First-principles data

## the reactant complex of the gas-phase ligand exchange Cu(hfac)(cod) + AlH3 → CuH(cod) + AlH2(hfac), singlet; cod: 1,5-cyclooctadiene, hfac: hexafluoroacetylacetonate
ωB97X-D3(BJ) results
S_rel (298 K, 1 bar, separated reactants as zero): -155.7 J/(mol K)
Cu···Al separation in the additional bonding contact between the reactants: 2.79 Å
Mayer bond order of the additional Cu–Al bond between the two reactants: 0.25
C···Al separation in the additional bonding contact between the reactants: 2.17 Å
Mayer bond order of the additional C–Al bond between the two reactants: 0.51
q_Hirshfeld (first reactant fragment): 0.25 e

## pre-reaction adduct of MoO2F2 and HN(CH3)2 on the gas-phase protolysis path yielding MoO2(N(CH3)2)F + HF, in the singlet electronic state
ωB97X-D3(BJ) results
S_rel (298 K, 1 bar, separated reactants as zero): -171.7 J/(mol K)
q_Hirshfeld (first reactant fragment): -0.28 e

## intermediate in the gas-phase ligand-exchange reaction ScBr3 + SiH2Cl2 → ScHBr2 + SiHBrCl2, spin multiplicity 1, containing both the breaking and the forming bonds
ωB97X-D3(BJ) results
S_rel (298 K, 1 bar, separated reactants as zero): -164.5 J/(mol K)
Sc···Si separation in the additional bonding contact between the reactants: 2.83 Å
Mayer bond order of the additional Sc–Si bond between the two reactants: 0.21
Sc···Cl separation in the additional bonding contact between the reactants: 2.55 Å
Mayer bond order of the additional Sc–Cl bond between the two reactants: 0.49
q_Hirshfeld (first reactant fragment): -0.02 e

## the reactant complex of the gas-phase protolysis RuOF4 + H2O2 → RuO(OOH)F3 + HF, singlet
ωB97X-D3(BJ) (ωB97X-V for some structures) results
S_rel (298 K, 1 bar, separated reactants as zero): -150.3 J/(mol K)

## product complex of the gas-phase ligand exchange Cu(acac)2 + Al(C2H5)3 → Cu(C2H5)(acac) + Al(C2H5)2(acac), doublet; acac: acetylacetonate
ωB97X-D3(BJ) results
S_rel (298 K, 1 bar, separated reactants as zero): -186.1 J/(mol K)
q_Hirshfeld (first reactant fragment): 0.19 e
sum of atomic spin populations over the first reactant: 0.72

## reactant complex (RC) of the protolysis WOCl4(g) + CH3CH2OH(g) → WO(CH3CH2O)Cl3(g) + HCl(g), in the singlet electronic state
ωB97X-D3(BJ) results
S_rel (298 K, 1 bar, separated reactants as zero): -155.0 J/(mol K)
q_Hirshfeld (first reactant fragment): -0.18 e

## reactant complex (RC) of the protolysis Nb(CH3O)5(g) + HCl(g) → Nb(CH3O)4Cl(g) + CH3OH(g), in the singlet electronic state
ωB97X-D3(BJ) results
S_rel (298 K, 1 bar, separated reactants as zero): -136.3 J/(mol K)
q_Hirshfeld (first reactant fragment): 0.10 e

## reactant complex (RC) of the protolysis Zr(OH)3Cl(g) + H2O(g) → Zr(OH)4(g) + HCl(g), in the singlet electronic state
ωB97X-D3(BJ) results
S_rel (298 K, 1 bar, separated reactants as zero): -145.4 J/(mol K)
q_Hirshfeld (first reactant fragment): -0.17 e